DFT results

At the SevenNet-l3i5 (machine-learned potential) level, Ge3Sn4Si (I-42m) shows a formation energy referenced to the I4̄2m phases of Ge₃Si₅ and Ge₃Sn₅ of 17.35 meV/atom.